- C9H6N12S4Zn4 (space group R3m): HSE06 calculated least direct gap 4.87 eV, calculated band gap with spin-orbit coupling 4.86 eV
- TlPuGe2Br8 (space group P-1): HSE06 calculated least direct gap 2.78 eV
- Cs2Ac2PuO6 (space group C2/m): r2SCAN+U calculated least direct gap 1.88 eV, calculated band gap with spin-orbit coupling 1.75 eV
- Nb3Se5Cl7 (space group P21/m): HSE06 calculated least direct gap 2.04 eV, calculated band gap with spin-orbit coupling 2.00 eV [experiment: band gap = 1.49 eV (monoclinic, 300 K)]